First-principles data

Within ωB97M-V with measured sublimation enthalpies, the overall ALD reaction MoBr<sub>4</sub>(g) + 2 CH<sub>3</sub>CH(CH<sub>3</sub>)OH(g) → Mo(s) + 2 CH<sub>3</sub>C(CH<sub>3</sub>)O(g) + 4 HBr(g) (remark: this method missed its lab check) is found to have a reaction enthalpy at 298 K of 0.90 eV.
the reaction Ru(tmm)(CO)3(g) + 4 NH3(g) → Ru(s) + 4 HCN(g) + 3 CO(g) + 7 H2(g) (tmm: trimethylenemethane) was studied in ωB97M(2) with measured sublimation enthalpies (remark: the same calculation in ωB97M-V missed its lab check), where its reaction enthalpy at 298 K equals 8.58 eV.
Within ωB97M(2) with measured sublimation enthalpies and rev-vdW-DF2's formation energy of the solid, the reaction NbCl5(g) + 13/4 SiH3N(CH3)2(g) → NbSi2(s) + 5/4 SiCl4(g) + 13/4 CH3NCH2(g) + 13/2 H2(g) (remark: the same calculation in ωB97M-V missed its lab check) is found to have a reaction enthalpy at 298 K of 1.22 eV.
the reaction 1/2 [RhCl(CO)2]2(g) + HCHO(g) → Rh(s) + 3 CO(g) + 1/2 H2(g) + HCl(g) was studied in CCSD(T) with measured sublimation enthalpies, where its reaction enthalpy at 298 K equals 0.85 eV.